| compound | symmetry | case | method | remark | result | lab value |
|---|---|---|---|---|---|---|
| AsClCuLi | Pmmn | - | PBE+D4 | - | DOS near EF (about ±0.2 eV) 0.218 states/eV per atom | - |
| TiC | Fm-3m | on the lattice of HfC | DFT-r2SCAN | - | DOS near EF (about ±0.2 eV) 0.146 states/eV per atom | - |
| V3Mn3Sn2 | Pm | - | DFT-PBEsol | - | DOS near EF (about ±0.2 eV) 0.800 states/eV per atom; spin polarisation of the electronic states near the Fermi level 6.74 %; highest spin moment of any atom 1.643 μ_B | - |
| MoO2Se | P4/mmm | at 5 GPa | revPBE | doubtful | DOS near EF (about ±0.2 eV) 0.182 states/eV per atom; ⟨vF⟩ 4.699 10⁵ m/s | - |
| Ir (iridium) | - | pressure: 15 GPa | DFT-r2SCAN | - | DOS near EF (about ±0.2 eV) 0.849 states/eV per atom; ⟨vF⟩ 8.392 10⁵ m/s; temperature of fusion (T_fus) 3001 K | Ir (fcc, Fm-3m) at ambient pressure: melting point 2454 °C |
| Au2Ge2Te5 | P-3m1 | -0.8% axial strain in the [1-100] direction | DFT (LDA) | doubtful | DOS near EF (about ±0.2 eV) 0.396 states/eV per atom | - |
| Au5Sb | R32 | - | DFT-PBEsol | - | DOS near EF (about ±0.2 eV) 0.284 states/eV per atom | - |
| N3Nb2Ta4 | C2/m | - | SCAN | - | DOS near EF (about ±0.2 eV) 0.359 states/eV per atom | - |